crystal	symmetry	system	theory	remark	result
TiAs2O6H2	P-3	-	SevenNet-0+D3(BJ) (machine-learned potential)	-	lowest optical phonon at the zone centre (negative if imaginary) 82.42 cm⁻¹
Sc2InN3	Immm	-1.6% biaxial strain in the (010) plane	r²SCAN	-	lowest optical phonon at the zone centre (negative if imaginary) 154.9 cm⁻¹; mean lattice thermal conductivity at 300 K 18.34 W/(m K); mean lattice thermal conductivity at 300 K with a single isotope of each element 18.36 W/(m K)
Al2In5P4As3	R3m	+0.8% biaxial strain in the (0001) plane	r²SCAN	-	lowest optical phonon at the zone centre (negative if imaginary) 30.67 cm⁻¹
SnCu2ZnTe3Se	Cm	-	SevenNet-0 (machine-learned potential)	-	lowest optical phonon at the zone centre (negative if imaginary) 45.98 cm⁻¹
HgMg3S4	Cmmm	-	HISS	-	lowest optical phonon at the zone centre (negative if imaginary) 61.79 cm⁻¹
Heusler ZrPd2Al	Fm-3m	-	HSE	-	lowest optical phonon at the zone centre (negative if imaginary) 49.21 cm⁻¹
ZnMgSi	F-43m	-	GAM	-	lowest optical phonon at the zone centre (negative if imaginary) 235.0 cm⁻¹
hollandite titania	I4/m	-	r²SCAN	-	lowest optical phonon at the zone centre (negative if imaginary) 93.74 cm⁻¹
Mn3FeNi2	P4/mmm	+3% biaxial strain in the (110) plane, other dimensions held	r²SCAN	-	lowest optical phonon at the zone centre (negative if imaginary) 134.0 cm⁻¹
AcSBr	P4/nmm	+1.2% uniaxial strain along [001]	r²SCAN	-	lowest optical phonon at the zone centre (negative if imaginary) 60.13 cm⁻¹; mean electronic relative permittivity 4.397; long-wavelength refractive index (mean over directions) 2.097; birefringence (extraordinary less ordinary index) -0.081
gamma-titanium aluminide	-	-	LDA	-	lowest optical phonon at the zone centre (negative if imaginary) 274.1 cm⁻¹
MgCd2HgTe4	P-42m	at 1 GPa	HSE	-	lowest optical phonon at the zone centre (negative if imaginary) 26.19 cm⁻¹
CH2N4	P1	-	r²SCAN+D3(BJ)	-	lowest optical phonon at the zone centre (negative if imaginary) 138.1 cm⁻¹
Li2InGaSe4	I-4	at 4.5 GPa	GGA-PBEsol	-	lowest optical phonon at the zone centre (negative if imaginary) 48.64 cm⁻¹; mean electronic relative permittivity 6.230; long-wavelength refractive index (mean over directions) 2.496; birefringence (extraordinary less ordinary index) 0.060
Li2MgBr4	Cmmm	+2.25% shear strain between [100] and [001]	vdW-DF3-opt1	-	lowest optical phonon at the zone centre (negative if imaginary) 72.90 cm⁻¹
AlGaIn2As3P	Cm	-1% biaxial strain in the (001) plane	r²SCAN	-	lowest optical phonon at the zone centre (negative if imaginary) 51.44 cm⁻¹
PdMn3C	Pm-3m	-	HSE	not the ground state	lowest optical phonon at the zone centre (negative if imaginary) 118.6 cm⁻¹
Ba4Zn	I4/m	-	GGA-PBEsol	-	lowest optical phonon at the zone centre (negative if imaginary) 44.90 cm⁻¹
In6NP5	P3m1	-	GGA-PBEsol	-	lowest optical phonon at the zone centre (negative if imaginary) 32.52 cm⁻¹
GaAlAu2S4	I-4	-	AM05	-	lowest optical phonon at the zone centre (negative if imaginary) -29.46 cm⁻¹
InSc6N7	R-3	-	r²SCAN	-	lowest optical phonon at the zone centre (negative if imaginary) 161.8 cm⁻¹; mean lattice thermal conductivity at 300 K 14.68 W/(m K); lattice thermal conductivity across the c axis at 300 K 14.78 W/(m K); lattice thermal conductivity along the c axis at 300 K 14.46 W/(m K); mean lattice thermal conductivity at 300 K with a single isotope of each element 14.69 W/(m K)
Sn3Ti2S7Se3	P3m1	+1.5% uniaxial strain along [11-20], other dimensions held	PET-OMAD-S+D3(BJ) (machine-learned potential)	-	lowest optical phonon at the zone centre (negative if imaginary) 19.88 cm⁻¹
Zn4MgS3Se2	R3m	+1.2% uniaxial strain along [1-100]	r²SCAN	-	lowest optical phonon at the zone centre (negative if imaginary) 40.26 cm⁻¹
W2NbS4Te2	Cm	-	rVV10	-	lowest optical phonon at the zone centre (negative if imaginary) 74.60 cm⁻¹
Pb3CdTe4	Pmm2	on the lattice of CdHg3Te4	PET-OMat-S (machine-learned potential)	-	lowest optical phonon at the zone centre (negative if imaginary) -32.48 cm⁻¹
WCdBa2O6	I4/m	-	GGA-PBEsol	doubtful: two programs disagree under PBEsol	lowest optical phonon at the zone centre (negative if imaginary) 39.13 cm⁻¹
AlGaPAs	R3m	-	HSE	-	lowest optical phonon at the zone centre (negative if imaginary) 81.96 cm⁻¹
Ca2La2Ag2SeS5	Cm	-	SevenNet-0 (machine-learned potential)	-	lowest optical phonon at the zone centre (negative if imaginary) 32.78 cm⁻¹
ZnBe3O4	I-42m	-	GGA-PBEsol	-	lowest optical phonon at the zone centre (negative if imaginary) 244.2 cm⁻¹; mean lattice thermal conductivity at 300 K 41.60 W/(m K); lattice thermal conductivity across the c axis at 300 K 41.32 W/(m K); lattice thermal conductivity along the c axis at 300 K 42.15 W/(m K); mean lattice thermal conductivity at 300 K with a single isotope of each element 43.88 W/(m K)
CuIrSr2C	P4/mmm	-	GGA-PBEsol	-	lowest optical phonon at the zone centre (negative if imaginary) 17.86 cm⁻¹
C49 zirconium disilicide	-	-1.5% uniaxial strain along [100]	GGA-PBEsol	-	lowest optical phonon at the zone centre (negative if imaginary) 160.9 cm⁻¹
InBY4Sb6	Cm	-	r²SCAN	-	lowest optical phonon at the zone centre (negative if imaginary) -112.7 cm⁻¹